compound	case	method	remark	O 1s XPS binding energy shift (initial-state approximation) referenced to the mean of all O sites in the defect-free film [eV]	ΔEB(O 1s, initial state) with respect to the same site in the defect-free cell [eV]
amorphous gallium zinc oxide with an atomic Ga:Zn ratio of 1:1	O atom (bonded to 2 Ga and 1 Zn; 3.55 Å from the defect) at an O vacancy holding one H (charge -1; as H on metal; the missing O was bonded to 2 Ga and 1 Zn; nearest metals Ga at 1.9 Å, Zn at 2.1 Å, Ga at 2.6 Å, Zn at 3.0 Å and Zn at 3.1 Å)	r2SCAN meta-GGA	not checked against measurements; a learned potential made the glass; metals trap two of the electrons; without the cell's charged background, about 0.2 eV higher per unit of positive charge; with the core hole its sign may differ	-0.44	-0.45
amorphous indium gallium oxide with an atomic In:Ga ratio of 1:5	O atom (bonded to 3 Ga; 2.97 Å from the defect) at an O vacancy holding one H (charge +1; as H on metal; the missing O was bonded to 4 Ga; nearest metals Ga at 1.9 Å, Ga at 2.2 Å, Ga at 2.3 Å, Ga at 2.5 Å and Ga at 3.3 Å)	r2SCAN meta-GGA	not checked against measurements; a learned potential made the glass; without the cell's charged background, about 0.2 eV higher per unit of positive charge; with the core hole its sign may differ	0.36	-0.19
amorphous In-Zn oxide (In:Zn = 2:1)	O atom (neighbours Zn at 1.99 Å (which has 4 O), In at 2.09 Å (4 O), In at 2.18 Å (5 O), In at 2.30 Å (5 O); 2.65 Å from the defect) at an O vacancy holding one H (charge +1; as H on metal; the missing O was bonded to 4 In; nearest metals In at 1.9 Å, In at 2.4 Å, In at 2.4 Å, In at 2.8 Å and Zn at 3.5 Å)	r2SCAN meta-GGA	not checked against measurements; a learned potential made the glass; without the cell's charged background, about 0.2 eV higher per unit of positive charge; with the core hole its sign may differ	0.20	0.45
amorphous indium gallium oxide with an atomic In:Ga ratio of 3:1	O atom (bonded to 1 In and 2 Ga; to 2 In and 2 Ga without the defect; 3.70 Å from the defect) at interstitial H (charge +1; as a hydroxyl; nearest metals Ga at 2.4 Å, In at 2.6 Å, In at 2.7 Å, In at 2.9 Å and In at 3.1 Å)	r2SCAN meta-GGA	not checked against measurements; a learned potential made the glass; without the cell's charged background, about 0.2 eV higher per unit of positive charge; with the core hole its sign may differ	0.03	0.14
amorphous multicomponent oxide with In, Ga and Zn cations in a mole ratio of 3:1:2	O atom (bonded to 1 In, 1 Ga and 1 Zn; 3.49 Å from the defect) at an O vacancy (charge +2; the missing O was bonded to 1 In, 2 Ga and 1 Zn; nearest metals Zn at 2.2 Å, Ga at 2.3 Å, Ga at 2.4 Å, In at 2.5 Å and Zn at 3.4 Å)	r2SCAN meta-GGA	not checked against measurements; a learned potential made the glass; without the cell's charged background, about 0.2 eV higher per unit of positive charge; with the core hole its sign may differ	-0.08	0.03
amorphous In-Ga-Zn oxide (In:Ga:Zn = 2:1:1)	O atom (bonded to 2 In and 1 Ga; 2.84 Å from the defect) at an O vacancy (charge 0; the missing O was bonded to 3 In and 1 Zn; nearest metals Zn at 1.5 Å, In at 2.1 Å, In at 2.1 Å, In at 2.6 Å and In at 3.5 Å)	r2SCAN meta-GGA	not checked against measurements; a learned potential made the glass; it may ionize in a larger cell; with the core hole its sign may differ	-0.10	0.09
amorphous gallium zinc oxide with an atomic Ga:Zn ratio of 5:1	O atom (bonded to 2 Ga and 1 Zn; 2.86 Å from the defect) at an O vacancy with one H 2.1 Å away (charge -1; as H on metal; the missing O was bonded to 3 Ga; the metals nearest to the vacant site are Ga at 1.5 Å, Ga at 1.6 Å, Ga at 2.1 Å, Ga at 3.2 Å and Zn at 3.3 Å)	r2SCAN meta-GGA	not checked against measurements; a learned potential made the glass; metals trap two of the electrons; without the cell's charged background, about 0.2 eV higher per unit of positive charge; with the core hole its sign may differ	0.01	-0.54
a-InGaZnO₄ at a low density of 4.75 g/cm³	O atom (bonded to 2 In and 1 Ga; 3.83 Å from the defect) at an O vacancy holding one H (charge -1; as H on metal; the missing O was bonded to 3 In; nearest metals In at 1.7 Å, In at 1.7 Å, In at 2.2 Å, Zn at 3.1 Å and Zn at 3.3 Å)	r2SCAN meta-GGA	not checked against measurements; a learned potential made the glass; it may ionize in a larger cell; metals trap two of the electrons, and in HSE06 such forms are almost never as stable as charge +1; without the cell's charged background, about 0.2 eV higher per unit of positive charge; with the core hole its sign may differ	-0.33	0.11